DFT results

Calculations on Cd2SeTe [P3m1] with PET-MAD-S 1.6+D3(BJ) (machine-learned potential) yield an isotropic shear modulus μ (Hill approximation) of 9.10 GPa, a Young's modulus (Voigt–Reuss–Hill average) of 25.52 GPa, a total-energy difference E − E_Pmn21 of 11.20 meV/atom, a polycrystalline Poisson's ratio ν (Hill average) of 0.402, a v<sub>L</sub> (polycrystal) of 3.117 km s⁻¹ and a transverse wave speed c<sub>T</sub> in a polycrystalline solid of 1.264 km s⁻¹.
Calculations on Cs<sub>3</sub>GeSb<sub>3</sub> [Cm, no. 8] with MACE-MPA-0 (machine-learned potential) yield an isotropic shear modulus μ (Hill approximation) of 7.74 GPa, a Young's modulus (Voigt–Reuss–Hill average) of 19.84 GPa, a polycrystalline Poisson's ratio ν (Hill average) of 0.281, a v<sub>L</sub> (polycrystal) of 2.361 km s⁻¹, a transverse wave speed c<sub>T</sub> in a polycrystalline solid of 1.303 km s⁻¹ and a Debye characteristic temperature from elastic data of 122.9 K.
Calculations on Cd<sub>2</sub>PtY<sub>3</sub> [P-3m1, no. 164] with SevenNet-0 (machine-learned potential) yield an isotropic shear modulus μ (Hill approximation) of 11.65 GPa, a Young's modulus (Voigt–Reuss–Hill average) of 33.23 GPa, an elastic modulus C<sub>11</sub> of 89.44 GPa, an elastic modulus C<sub>12</sub> of 72.71 GPa, an elastic modulus C<sub>13</sub> of 63.64 GPa and an elastic modulus C<sub>33</sub> of 97.89 GPa.
Calculations on CaMg5ZnCu [C2/m] with MACE-MPA-0 (machine-learned potential) yield an isotropic shear modulus μ (Hill approximation) of 14.98 GPa, a Young's modulus (Voigt–Reuss–Hill average) of 39.38 GPa, a maximum zone-centre vibrational frequency of the computational cell of 260.4 1/cm, an energy per atom referenced to the Imm2 atomic arrangement of 1.391 meV/atom, a polycrystalline Poisson's ratio ν (Hill average) of 0.314 and a v<sub>L</sub> (polycrystal) of 4.558 km s⁻¹.
Calculations on BiGaKH [P3m1, no. 156] with PET-OMat-S (machine-learned potential) yield an isotropic shear modulus μ (Hill approximation) of 12.89 GPa, a Young's modulus (Voigt–Reuss–Hill average) of 31.93 GPa, an elastic modulus C<sub>11</sub> of 54.23 GPa, an elastic modulus C<sub>12</sub> of 16.76 GPa, an elastic modulus C<sub>13</sub> of 8.90 GPa and an elastic modulus C<sub>33</sub> of 23.63 GPa.
Calculations on Pb<sub>3</sub>Pd<sub>2</sub>Hf<sub>3</sub> [P-62m, no. 189] with PET-MAD-S 1.6 (machine-learned potential) yield an isotropic shear modulus μ (Hill approximation) of 33.45 GPa, a Young's modulus (Voigt–Reuss–Hill average) of 90.63 GPa, an elastic modulus C<sub>11</sub> of 160.7 GPa, an elastic modulus C<sub>12</sub> of 74.33 GPa, an elastic modulus C<sub>13</sub> of 81.86 GPa and an elastic modulus C<sub>33</sub> of 140.6 GPa.
With MACE-MPA-0 (machine-learned potential), we obtain for Y<sub>4</sub>SeO<sub>2</sub> [R-3m, no. 166] an isotropic shear modulus μ (Hill approximation) of 50.54 GPa, a Young's modulus (Voigt–Reuss–Hill average) of 127.1 GPa, an elastic modulus C<sub>11</sub> of 159.4 GPa, an elastic modulus C<sub>12</sub> of 61.71 GPa, an elastic modulus C<sub>13</sub> of 46.75 GPa and an elastic modulus C<sub>33</sub> of 158.8 GPa.
With SevenNet-l3i5 (machine-learned potential), we obtain for Co3Pt8 [C2/m] an isotropic shear modulus μ (Hill approximation) of 74.09 GPa, a Young's modulus (Voigt–Reuss–Hill average) of 201.0 GPa, a polycrystalline Poisson's ratio ν (Hill average) of 0.357, a v<sub>L</sub> (polycrystal) of 4.295 km s⁻¹, a transverse wave speed c<sub>T</sub> in a polycrystalline solid of 2.027 km s⁻¹ and a Debye characteristic temperature from elastic data of 278.2 K.
Calculations on HfBi<sub>2</sub>PbO<sub>6</sub> [R3, no. 146] (lattice fixed to that of CaBi<sub>2</sub>HfO<sub>6</sub>) with DFT (PBEsol) yield an isotropic shear modulus μ (Hill approximation) of 20.18 GPa, a Young's modulus (Voigt–Reuss–Hill average) of 56.59 GPa, an elastic modulus C<sub>11</sub> of 210.6 GPa, an elastic modulus C<sub>12</sub> of 187.6 GPa and an elastic modulus C<sub>13</sub> of 84.25 GPa.
Calculations on Hg<sub>3</sub>PI<sub>3</sub> [Pm, no. 6] with PET-OMAD-S (machine-learned potential) yield an isotropic shear modulus μ (Hill approximation) of 5.71 GPa, a Young's modulus (Voigt–Reuss–Hill average) of 15.37 GPa, a polycrystalline Poisson's ratio ν (Hill average) of 0.347, a v<sub>L</sub> (polycrystal) of 1.892 km s⁻¹, a transverse wave speed c<sub>T</sub> in a polycrystalline solid of 0.915 km s⁻¹ and a Debye characteristic temperature from elastic data of 93.37 K.
Calculations on BiTi [P2<sub>1</sub>3, no. 198] (lattice fixed to that of ZrBi) with PET-OMAD-S (machine-learned potential) yield an isotropic shear modulus μ (Hill approximation) of 15.37 GPa, a Young's modulus (Voigt–Reuss–Hill average) of 42.06 GPa, an elastic modulus C<sub>11</sub> of 95.78 GPa, an elastic modulus C<sub>12</sub> of 31.83 GPa, an elastic modulus C<sub>44</sub> of 8.96 GPa and a polycrystalline Poisson's ratio ν (Hill average) of 0.368.
With PET-OMat-S (machine-learned potential), we obtain for Ga<sub>2</sub>HgPtBa [I-4m2, no. 119] an isotropic shear modulus μ (Hill approximation) of 7.45 GPa, a Young's modulus (Voigt–Reuss–Hill average) of 21.27 GPa, an elastic modulus C<sub>11</sub> of 78.79 GPa, an elastic modulus C<sub>12</sub> of 18.78 GPa, an elastic modulus C<sub>13</sub> of 47.05 GPa and an elastic modulus C<sub>33</sub> of 59.83 GPa.